{"compound": "isolated neutral B–Au atom pair", "system": "head-on impact, CM-frame energies, lowest electronic state obtained", "method": "scalar-relativistic Hartree-Fock", "remark": "not checked against measurements", "turning-point distance for a collision energy of 1 eV [angstrom]": 1.564, "turning-point distance for a collision energy of 3 eV [angstrom]": 1.464, "turning-point distance for a collision energy of 10 eV [angstrom]": 1.280, "turning-point distance for a collision energy of 30 eV [angstrom]": 1.075, "turning-point distance for a collision energy of 100 eV [angstrom]": 0.842, "turning-point distance for a collision energy of 300 eV [angstrom]": 0.636}
{"compound": "freestanding anatase (I41/amd) TiO₂ (112) slab with 10 cation layers", "system": "nothing adsorbed on either face", "method": "r2SCAN+rVV10", "remark": "not checked against measurements; these methods wrongly put other TiO2 phases below rutile", "excess energy over the rutile-type (P42/mnm) bulk crystal [meV per cation]": 210.8, "excess energy of the underlying bulk polymorph over bulk rutile (P42/mnm) [meV per cation]": -4.3}
{"compound": "low-density a-InGaZnO₄ (ρ = 4.75 g/cm³)", "system": "O atom (bonded to 2 In and 1 Ga; 2.88 Å from the defect) at an O vacancy (charge +2; the missing O was bonded to 1 In and 2 Ga; nearest metals Ga at 1.9 Å, Ga at 2.0 Å, In at 2.4 Å, Ga at 3.3 Å and Ga at 3.5 Å)", "method": "r2SCAN meta-GGA", "remark": "such values missed their lab check; a learned potential made the glass", "¹⁷O QCC (C_Q) [MHz]": 5.35, "EFG tensor asymmetry": 0.02}
{"compound": "Cu", "space_group": "Fm3̄m", "system": "substitutional Pd on the Cu site at the 1/2⟨110⟩ 60° dislocation, 1/2⟨110⟩(111) slip system, dislocation line along ⟨110⟩, one defect every 7.6 Å along the dislocation", "method": "r2SCAN on PBEsol geometries", "remark": "this method missed its lab check", "Eb to the dislocation, positive if attractive [eV]": 0.17}
{"compound": "pyridine adsorbed on Si(111), with one Cl on each top Si atom", "system": "molecular adsorption, coverage 0.87 nm⁻²", "method": "rev-vdW-DF2//r2SCAN+rVV10", "remark": "not checked against measurements", "adsorbate binding energy Eb (more negative = stronger binding) [eV]": -0.28}
{"compound": "splitting of surface-bound SiN into adsorbed nitrogen and silicon atoms on Al/Rh-terminated RhAl(110)", "method": "harmonic transition-state theory on r2SCAN+rVV10//rev-vdW-DF2", "remark": "the same calculation in rev-vdW-DF2 missed its lab check on barriers; only an estimate, as no saddle converged", "log10 of the forward rate constant in s⁻¹ at 200 °C": 0.6, "log10 of the forward rate constant in s⁻¹ at 300 °C": 2.8, "log10 of the forward rate constant in s⁻¹ at 400 °C": 4.3, "log₁₀(k_−1/s⁻¹), reverse step, per site with θ = 1 for each reacting adsorbate, T = 300 °C": 6.5}
{"compound": "gaseous MoCl4(OMe)", "system": "name: tetrachloro(methoxo)molybdenum", "method": "B2GP-PLYP-D3(BJ)//ωB97X-D3(BJ)", "remark": "not checked against measurements", "vertical ionisation energy (VIE) [eV]": 8.49, "first adiabatic ionization energy [eV]": 8.21, "VEA [eV]": 2.92, "EA_ad [eV]": 3.44, "E(neutral) − E(anion) at the anion's equilibrium geometry [eV]": 3.68}
{"compound": "otherwise H-covered 3C-SiC(001)-2×1", "system": "band of the Si-C stretch of CH bonded to C and Si (mixed with the motion of the slab's own bonds; 2 modes per cell) at the reacting site after the step C2H2(g) → C2H2* (at the two atoms of one dimer (bare Si and bare Si)), simulation cell of 1.5 nm²", "method": "rev-vdW-DF2", "remark": "not checked against measurements; the product may have lower forms; less sure, as it couples to atoms that were held", "IIR per cell (E ⊥ surface) [km/mol]": 8.5}
{"compound": "gas-phase reaction GaH2F → GaH2 + F", "method": "r2SCAN-D4//PBE0-D3(BJ)", "remark": "not checked against measurements", "enthalpy of bond dissociation at 298 K [kJ/mol]": 548.7}
{"compound": "gaseous SnCl(OH)⁺", "system": "doublet, cation of: chloro(hydroxo)tin", "method": "ωB97X-D3(BJ)", "zero-point vibrational energy [eV]": 0.378}
{"compound": "wurtzite AlN with B on 8.33% of the cation sites", "system": "stress-free, one quasi-random Al44B4N48 cell", "method": "r2SCAN+rVV10", "mean Bader charge on Al atoms [e]": 2.50, "mean Bader charge on B atoms [e]": 2.19, "mean Bader charge on N atoms [e]": -2.47}
{"compound": "quartz-type GeO₂", "system": "V(O) center, lowest-energy structure taken separately for each charge", "method": "r2SCAN meta-GGA", "remark": "not checked against measurements", "V_rel (q = +2, EF = VBM) [Å3]": -13.2, "ΔV_rel (q = +2, EF = EC) [Å3]": 0.1, "biaxial strain coefficient of the formation energy ((001) plane, tensile strain positive) in charge state +2, Fermi energy at the valence-band maximum [meV/%]": 95, "lowest slope of formation energy vs. tensile strain among defect orientations, uniaxial stress along [100], charge +2, Fermi level at the valence band maximum [meV/%]": -46, "formation energy change per unit tensile strain under [100] uniaxial stress, highest value over orientations, q = +2, EF at the valence band maximum [meV/%]": 92}
{"compound": "cleavage of the Mg(NH₂)–Br bond in gas-phase MgBr(NH₂)", "method": "CCSD(T)//ωB97X-D3(BJ)", "remark": "not checked against measurements", "bond dissociation energy at 0 K [eV]": 4.23}
{"compound": "elementary step CH₂CH(CH)O* + O* → CH₂CH(C)O* + OH* on Mo(321)", "method": "RPBE//rev-vdW-DF2", "remark": "not checked against measurements", "ΔE of reaction with adsorbates at infinite separation [eV]": -0.28}
{"compound": "low-cristobalite SiO₂ (101) facet terminated by single silanols at 4.9/nm²", "system": "C atom (bonded to 3 C and Mg; one of 2 alike) of intact adsorbed Mg(EtCp)2, adsorbed at a surface density of 0.61 × 10¹⁴ per cm²", "method": "r2SCAN+rVV10", "shortest C–C bond length [angstrom]": 1.42, "length of the longest carbon–carbon bond [angstrom]": 1.50, "r(C-Mg) [angstrom]": 2.40, "height relative to the topmost heavy atom of the surface before adsorption [angstrom]": 2.5}
{"compound": "interstitial Zn in organosilicate glass (SiCOH) with a CH3/Si ratio of 2/3", "system": "q = +1, midgap Fermi level, mean over the most stable site in each supercell", "method": "r2SCAN+rVV10 on r2SCAN geometries", "remark": "not checked against measurements; the glass is a bond-switching model", "insertion energy relative to bulk Zn [eV]": 2.38, "dissolution energy with respect to a free Zn atom [eV]": 0.69}
{"compound": "aqueous-phase reaction of the [BF₃-F]⁻ anion with water to break the B-F bond", "system": "direct reaction in pure water with 3 more waters included explicitly, no intermediate adduct", "method": "ωB97M-V/SMD//B3LYP-D4", "remark": "this method missed its lab check", "ΔG‡(25 °C, largest rise from reactants or any earlier minimum) [kJ/mol]": 132.5, "log10 of the pseudo-first-order Eyring rate constant per bond in s⁻¹ at 25 °C in pure water": -10.4}
{"compound": "thulium-doped tetragonal ZrO₂ (space group P42/nmc) with Tm on 12.5% of its cation sites and compensating vacancies on 3.12% of its O sites", "system": "fully relaxed, single Zr₂₈Tm₄O₆₂ SQS", "method": "DFT (PBEsol)", "remark": "not checked against measurements", "shortest axis of the pseudocubic unit cell [angstrom]": 5.100, "bpc (apc ≤ bpc ≤ cpc) [angstrom]": 5.107, "largest pseudocubic lattice parameter [angstrom]": 5.136}
{"compound": "InGaZnO₄ (R3m) containing 3.1×10²¹ cm⁻³ of Hf_Zn defects (25% of Zn sites)", "system": "crystalline, Ga and Zn in distinct layers, ordered neutral dopants, lattice constants fixed at pristine r2SCAN values, SOC neglected", "method": "TASK on r2SCAN geometries", "remark": "not checked against measurements; the valence band edge is ill-defined", "shift caused by doping in the lowest of the levels split from the top of the valence band [eV]": -2.490, "spectral weight carried by the lowest component of the split valence band maximum [%]": 9, "energy shift upon doping of the second-lowest component of the split valence band maximum [eV]": -1.243, "spectral weight carried by the second-lowest component of the split valence band maximum [%]": 16, "shift on doping of the third-lowest level into which the valence band edge splits [eV]": -1.167, "spectral weight of the third-lowest level into which the valence band edge splits [%]": 10}
{"compound": "the reaction SiIOC(CH3)(CHC(CH3)(O))* → SiOC(CH3)(CHC(CH3)(O))* + I* on Si-terminated PtSi(011) (axes b < a < c)", "method": "optB88-vdW//rev-vdW-DF2", "remark": "not checked against measurements", "ΔE of reaction with adsorbates at infinite separation [eV]": 0.00}
{"compound": "AlN", "system": "N(Al) center, spin state with total moment 1 μB for defect charge +3 and 0 μB for defect charge +2, metastable form of the defect at charge +2", "method": "r2SCAN meta-GGA", "remark": "one charge would lose its carrier to a band", "total mass-weighted distortion ΔQ (+3/+2) [amu^½ Å]": 4.09, "maximum displacement of any atom between the q = +3 and q = +2 geometries [angstrom]": 0.62}
{"compound": "self-trapped-hole peroxide state (q = +2) in a-In-Ga-Zn-O with In:Ga:Zn = 1:3:6", "system": "on atoms near (within a few Å of) an O site of the highest valence state, which started with Zn bonds of 1.96, 1.96, 2.02 and 2.04 Å", "method": "HISS", "remark": "a learned potential made the glass; not checked against measurements, and a related check on crystals missed; a single hole may be bound too weakly; one site in one model; a lower form of another sort isn't counted", "effective correlation energy U_eff [eV]": -1.02}
{"compound": "interstitial O₂ molecule in amorphous In-Ga-Zn oxide (In:Ga:Zn = 2:1:3)", "method": "HSE06 hybrid DFT", "remark": "a learned potential made the glass; not checked against measurements, and a related check on crystals missed", "site-to-site spread (1σ) in the 0/-2 transition level for sites next to voids [eV]": 0.27, "site-to-site spread (1σ) in the 0/-1 transition level for sites next to voids [eV]": 0.33, "site-to-site spread (1σ) in the -1/-2 transition level for sites next to voids [eV]": 0.38}
{"compound": "a-InGaZnO (In:Ga:Zn = 2:2:1)", "system": "O atom (bonded to 2 In and 1 Ga; 3.73 Å from the defect) at interstitial H (charge -1; as H on metal; nearest metals In at 1.8 Å, In at 2.0 Å, Ga at 2.8 Å, In at 3.1 Å and Zn at 3.2 Å)", "method": "r2SCAN meta-GGA", "remark": "not checked against measurements; a learned potential made the glass; usually not the lowest form at this charge; without the cell's charged background, about 0.2 eV higher per unit of positive charge; with the core hole its sign may differ", "ΔEB(O 1s, initial state) with respect to the pristine-film O average [eV]": 0.04, "O 1s binding energy shift in the initial-state approximation, relative to the same atom without the defect [eV]": -0.24}
{"compound": "gaseous Ti(NMe2)(OH)3", "system": "name: (dimethylamido)trihydroxotitanium", "method": "ωB97M-V without VV10//ωB97X-D3(BJ)", "molecular dipole moment [D]": 1.35}
{"compound": "CsCl-type NiAl(110) / about 10 Å of melt-quenched Ta2N / CsCl-type NiAl(110) junction", "system": "averaged over 3 small configurations, listed bottom upward, close-packed rows parallel", "method": "r2SCAN meta-GGA", "remark": "this method missed its lab check; a learned potential made the glass; the film is partly ordered", "W_sep (rigid) at the weakest rigid cut [J m-2]": 3.46, "relaxed work of separation at the weakest rigid cut [J m-2]": 2.73}
{"compound": "Si dangling bond backed by three Si atoms near the interface of SiO₂ on Si₀.₇₅Ge₀.₂₅(001) under strain to Si", "system": "0.8 Å into the Si0.75Ge0.25 from interface 2, total charge 0, reaction: Si• + H2O → Si-OH + H", "method": "LC-ωPBE", "remark": "one path at one site in one model; the bonds that change differ from those named; the released atom ends up bonded, not free; the reactants have a lower arrangement; not checked against measurements", "forward activation energy [eV]": 0.91, "ΔE_rxn [eV]": -0.13}
{"compound": "gaseous As(NH2)", "system": "name: amidoarsenic", "method": "binary-encounter-Bethe (BEB) theory on Hartree-Fock orbitals with an ωB97M-V threshold", "remark": "not checked against measurements; a ground state's spin is unsure", "total electron-impact ionization cross section Q_ion(50 eV) [Å²]": 6.57, "total electron-impact ionization cross section Q_ion(70 eV) [Å²]": 6.66, "total electron-impact ionization cross section Q_ion(100 eV) [Å²]": 6.26, "total electron-impact ionization cross section Q_ion(200 eV) [Å²]": 4.74, "total electron-impact ionization cross section Q_ion(500 eV) [Å²]": 2.69, "total electron-impact ionization cross section Q_ion(1000 eV) [Å²]": 1.61}
{"compound": "H_O in a-InGaO (In:Ga = 1:5)", "system": "charge 0, H coordinated by 2 Ga (1.65 Å, 2.05 Å), nearest-neighbour O of H at 2.52 Å", "method": "r2SCAN meta-GGA", "remark": "a learned potential made the glass", "net atomic charge of H from Bader analysis [e]": -0.47}
{"compound": "thermal ALD of IrSi on Si-terminated IrSi(011) (axes b < a < c) from Ir(Me-amd)(CO)2, then Si2Cl6, then H2", "system": "doses: 10 Pa for 2 s then 100 Pa for 10 s then 100 Pa for 10 s, with 5 s purges, Me-amd: N,N'-dimethylacetamidinate", "method": "a mean-field microkinetic model on optB88-vdW//rev-vdW-DF2 (worse than guessing on published processes)", "remark": "this model missed its lab check; growth from the precursor alone may be false; the precursor already loosens a ligand as it lands; the model has no sink for the precursor's carbon, so any that stays limits growth; no growth of IrSi, with solid C favoured; that may be false, as this functional puts deposition too far uphill; not yet steady", "net per-cycle Ir growth at 100 °C [atoms/nm²]": 0.0056, "net per-cycle Si growth at 100 °C [atoms/nm²]": 0.00}
{"compound": "the gas-phase dissociation Ga(allyl) → Ga + allyl", "method": "r2SCAN-D4//ωB97X-D3(BJ)", "remark": "not checked against measurements", "bond dissociation energy at 0 K [eV]": 2.18}
{"compound": "tetragonal (P42/nmc) HfO2 with Ce on 12.5% of the cation sites, with the dopants clustered on neighbouring sites", "system": "stress-free, Hf28Ce4O64 cell", "method": "DFT-LDA", "remark": "the tetragonal cell is distorted, and is tetragonal only on average", "shortest axis of the pseudocubic unit cell [angstrom]": 5.056, "bpc (apc ≤ bpc ≤ cpc) [angstrom]": 5.056, "largest pseudocubic lattice parameter [angstrom]": 5.160}